| Crystal | Space group | Functional | Result |
|---|---|---|---|
| NaCl-type NpBi | - | r2SCAN+rVV10 | Np 6d electron count per atom (filled states) 2.1; Np 5f electron count per atom (filled states) 4.1; Np 5f-band center vs. E_F (occupied states) -1.17 eV; Bi 6s electron count per atom (filled states) 1.5; Bi 6s-band center vs. E_F (occupied states) -10.73 eV; Bi 6p electron count per atom (filled states) 3.6 |
| tetragonal Mn2NiGa | I-4m2 | r2SCAN | Mn 3d electron count per atom (filled states) 5.6; Mn 3d-band center vs. E_F (occupied states) -3.27 eV; Ni 3d electron count per atom (filled states) 8.9; Ni 3d-band center vs. E_F (occupied states) -2.24 eV; Ga 4s electron count per atom (filled states) 1.3; Ga 4s-band center vs. E_F (occupied states) -7.58 eV |
| niobium nickel aluminum germanide (Nb3NiAl3Ge2) | P-62m, no. 189 | r2SCAN | Ge 4s electron count per atom (filled states) 1.1; Ge 4s-band center vs. E_F (occupied states) -10.30 eV; Ge 4p electron count per atom (filled states) 2.8; Ge 4p-band center vs. E_F (occupied states) -4.36 eV |
| intermetallic NbNi9Ga2 | P4/mmm, no. 123 | r2SCAN | Nb 4d electron count per atom (filled states) 4.4; Nb 4d-band center vs. E_F (occupied states) -3.57 eV; Ni 3d electron count per atom (filled states) 8.8; Ni 3d-band center vs. E_F (occupied states) -2.03 eV; Ga 4s electron count per atom (filled states) 1.3; Ga 4s-band center vs. E_F (occupied states) -7.49 eV |
| Mg14NiZn | P-6m2 | r2SCAN | Ni 3d electron count per atom (filled states) 9.1; Ni 3d-band center vs. E_F (occupied states) -1.25 eV; Zn 3d electron count per atom (filled states) 10; Zn 3d-band center vs. E_F (occupied states) -7.42 eV |
| Y4CuAg3 | P4/mmm | r2SCAN | Y 4d electron count per atom (filled states) 2.2; Y 4d-band center vs. E_F (occupied states) -1.88 eV; Cu 3d electron count per atom (filled states) 9.7; Cu 3d-band center vs. E_F (occupied states) -3.04 eV; Ag 4d electron count per atom (filled states) 9.7; Ag 4d-band center vs. E_F (occupied states) -5.26 eV |
| Zr3Ti2Co4 | C2/m | r2SCAN | Zr 4d electron count per atom (filled states) 3.1; Zr 4d-band center vs. E_F (occupied states) -2.10 eV; Ti 3d electron count per atom (filled states) 2.9; Ti 3d-band center vs. E_F (occupied states) -2.02 eV; Co 3d electron count per atom (filled states) 7.9; Co 3d-band center vs. E_F (occupied states) -1.99 eV |
| intermetallic Sc6ZrIn | P4/mmm, no. 123 | r2SCAN | In 5p electron count per atom (filled states) 2.9; In 5p-band center vs. E_F (occupied states) -1.87 eV |
| Na2(NH3)8P3H3 | P21/m, no. 11 | r2SCAN+rVV10 | P 3p electron count per atom (filled states) 3.7; occupied P 3p band center relative to the valence band maximum -2.44 eV; N 2p electron count per atom (filled states) 4.4; occupied N 2p band center relative to the valence band maximum -5.90 eV; H 1s electron count per atom (filled states) 0.5; occupied H 1s band center relative to the valence band maximum -7.45 eV |
| Hf3Ni8Ga | R3m | r2SCAN | Ga 4p electron count per atom (filled states) 2.6; Ga 4p-band center vs. E_F (occupied states) -3.94 eV |
| LaCeCu2O2Te2 | P4mm, no. 99 | r2SCAN | Te 5s electron count per atom (filled states) 1.7; occupied Te 5s band center relative to the valence band maximum -12.27 eV; Te 5p electron count per atom (filled states) 4.7; occupied Te 5p band center relative to the valence band maximum -3.82 eV |
| Zr4TiBi | C2/c | r2SCAN | Bi 6p electron count per atom (filled states) 3.6; Bi 6p-band center vs. E_F (occupied states) -3.35 eV |
| intermetallic SrNbIr | P4/nmm, no. 129 | r2SCAN | Nb 4d electron count per atom (filled states) 4.4; Nb 4d-band center vs. E_F (occupied states) -2.66 eV; Ir 5d electron count per atom (filled states) 8.0; Ir 5d-band center vs. E_F (occupied states) -3.24 eV |
| C14H26N4O10 | P-1, no. 2 | r2SCAN+rVV10 | C 2p electron count per atom (filled states) 2.6; occupied C 2p band center relative to the valence band maximum -5.22 eV; H 1s electron count per atom (filled states) 0.5; occupied H 1s band center relative to the valence band maximum -6.39 eV; O 2p electron count per atom (filled states) 4.8; occupied O 2p band center relative to the valence band maximum -2.85 eV |
| NiUO4 | Imma | r2SCAN+U | O 2p electron count per atom (filled states) 4.6; occupied O 2p band center relative to the valence band maximum -2.66 eV |
| ZnCoON | P4/nmm | r2SCAN | N 2p electron count per atom (filled states) 4.7; occupied N 2p band center relative to the valence band maximum -3.55 eV |